Calculations on polar orthorhombic (Pca21) HfO2 with Al on 6.25% of the cation sites and compensating vacancies on 1.56% of the O sites ((111) layer biaxially strained by -2%, one Hf30Al2O63 quasirandom cell, no configurational averaging) with r2SCAN+rVV10 (remark: the polar phase is strongly distorted) yield an average Born effective charge of Al of 3.29 e, an average Born effective charge of Hf of 5.15 e and an average Born effective charge of O of -2.56 e.
Calculations on migration of the Na interstitial in Si (elemental silicon) (path: the lowest for long-range travel, charge +1) with r2SCAN meta-GGA (remark: this method missed its lab check) yield a migration barrier at a hydrostatic volumetric strain of -1.5% of 1.232 eV, a migration barrier at a hydrostatic volumetric strain of +1.5% of 1.168 eV, an activation energy for migration in the most favorable orientation, (001) biaxial strain of -2% of 1.247 eV, an activation energy for migration in the most favorable orientation, (001) biaxial strain of +2% of 1.141 eV, a diffusion barrier for the most favourable orientation under uniaxial [110] loading, strain -1% of 1.172 eV and a diffusion barrier for the most favourable orientation under uniaxial [110] loading, strain +1% of 1.149 eV.
Calculations on gaseous Si(SiCl3)Cl (name: chloro(trichlorosilyl)silicon) with binary-encounter-Bethe (BEB) theory on Hartree-Fock orbitals with an ωB97M-V threshold (remark: not checked against measurements) yield a total electron-impact ionization cross section at the peak of 17.8 Å² and an electron kinetic energy at the ionisation cross-section peak (E_peak) of 67 eV.
With ωB97M-V//ωB97X-D3(BJ), we obtain for the gas-phase dissociation Ta(iPr)Cl4⁺ → TaCl4⁺ + iPr (remark: not checked against measurements) a ΔE_diss(0 K) of 0.84 eV.
Calculations on Cl2 on the unhydroxylated, clean rutile TiO2(110) slab (molecularly adsorbed at 0.87 per nm²) with HSE06-D3//r2SCAN+rVV10 (remark: not checked against measurements; depends on the slab's thickness) yield an adsorption energy E_ads (negative = exothermic) of -0.61 eV.
With PBE0-D3(BJ), we obtain for the gas-phase reaction In(NEtMe)3 → In(NEtMe)2 + NEtMe (remark: not checked against measurements) a BDE_298 of 208.7 kJ mol⁻¹ and a ΔS_rxn at 298 K and 1 bar of 204 J/(mol K).
Calculations on full-Heusler LiIrGa2 (DFT-r2SCAN optimised crystal structure) with r2SCAN + spin-orbit coupling + Boltzmann transport with a constant mean free path (remark: not checked against measurements) yield an orbital contribution to the transverse MR ratio (3-axis avg., B·λ = 100 T·nm) of 0.24 %, an orbital contribution to the transverse MR ratio (3-axis avg., B·λ = 1000 T·nm) of 13 %, an ordinary (orbital) longitudinal magnetoresistance averaged over three axes at a field–mean-free-path product of 100 T nm of 0.19 % and an ordinary (orbital) longitudinal magnetoresistance averaged over three axes at a field–mean-free-path product of 1000 T nm of 9.8 %.
Calculations on an intermediate minimum on the potential energy surface for the gas-phase ligand exchange RhCl(PF3)2 + BH3 → RhH(PF3)2 + BH2Cl (singlet state, after bond formation but before bond cleavage) with r2SCAN-D4//ωB97X-D3(BJ) (remark: not checked against measurements) yield a H_rel (298 K, separated reactants as zero) of -177.1 kJ mol⁻¹.
With HSE06-D3(BJ)//r2SCAN+rVV10, we obtain for the reaction SiH2Cl* → SiH2* + Cl* (decomposition of an adsorbed fragment; the group's Cl moves to a surface Si atom that is three or more bonds from its site, and its Si atom bonds to a surface Si atom that is two bonds from its site) at the two atoms of one dimer (Si-SiH2Cl and Si-Cl) on otherwise clean Si(001)-2×1, with one P atom just under the site (2.36 nm² cell) (remark: r2SCAN+rVV10 missed its lab check on barriers; a state with two lone dangling bonds may have a lower, spin-polarized form) an activation energy E_a of 0.47 eV.
With r2SCAN meta-GGA, we obtain for an O atom (bonded to 2 In and 1 Ga; 3.24 Å from the defect) at an O vacancy (charge +2; the missing O was bonded to 4 In; nearest metals In at 2.4 Å, In at 2.5 Å, In at 2.6 Å, In at 3.1 Å and In at 3.2 Å) in amorphous InGaO_x (In/Ga = 3/1) (remark: such values missed their lab check; a learned potential made the glass; includes a lasting rearrangement of the glass) a ¹⁷O quadrupolar coupling constant C_Q of 4.34 MHz and an asymmetry parameter of the nuclear quadrupole interaction of 0.59.
Calculations on the reaction SiH2* → SiH* + H* (decomposition of an adsorbed fragment; the group's H moves to a surface Si atom that is bonded to its site) bridging neighbouring atoms of two dimers in one row (Si and Si) on otherwise clean Si(001)-2×1, with one C atom just under the site (2.36 nm² cell) with rev-vdW-DF2//r2SCAN+rVV10 (remark: not checked against measurements; a state with two lone dangling bonds may have a lower, spin-polarized form) yield an energy change of the reaction of -0.32 eV.
Calculations on RuO(C2H5)F3* → RuO(C2H4)F3* + H* on Ru(0001) with harmonic transition-state theory on optB88-vdW//rev-vdW-DF2 (remark: the same calculation in rev-vdW-DF2 missed its lab check on barriers) yield a decadic logarithm of the forward rate coefficient in s⁻¹ at 200 °C of 4.6, a decadic logarithm of the forward rate coefficient in s⁻¹ at 300 °C of 6.0, a decadic logarithm of the forward rate coefficient in s⁻¹ at 400 °C of 7.0 and a log10 of the reverse rate constant in s⁻¹ at 300 °C, per site at unit coverages of 4.8.
With r2SCAN+rVV10, we obtain for F/NH-terminated β-Si3N4(0001) (6.0 F/nm², 6.0 NH/nm²) after adsorption of 0.7 HF/nm² (1.50 nm² surface cell) a ⟨q_Bader⟩, added F, CN_H = 1 of -0.76 e and a mean F-H bond length for added F bonded to 1 H of 0.937 Å.
With ωB97M-V//ωB97X-D3(BJ), we obtain for the gas-phase dissociative ionization e⁻ + disilazane → SiH3NHSiH2⁺ + H + 2 e⁻ (remark: not checked against measurements) a thermochemical onset at 0 K of 10.40 eV.
Calculations on gaseous GeMe(SiH3) (name: methyl(silyl)germanium) with binary-encounter-Bethe (BEB) theory on Hartree-Fock orbitals with an ωB97M-V threshold (remark: not checked against measurements) yield a Maxwellian-averaged ionization rate coefficient at an electron temperature of 2 eV of 7.6e-16 m³/s, a Maxwellian-averaged ionization rate coefficient at an electron temperature of 3 eV of 4.6e-15 m³/s, a Maxwellian-averaged ionization rate coefficient at an electron temperature of 5 eV of 2.3e-14 m³/s and a Maxwellian-averaged ionization rate coefficient at an electron temperature of 10 eV of 1e-13 m³/s.
Calculations on the gas-phase ion-pair formation e⁻ + InMe2(OH) → InMe(OH)⁺ + CH3⁻ + e⁻ with B2GP-PLYP-D3(BJ)//ωB97X-D3(BJ) (remark: not checked against measurements) yield a thermochemical onset at 0 K of 9.26 eV.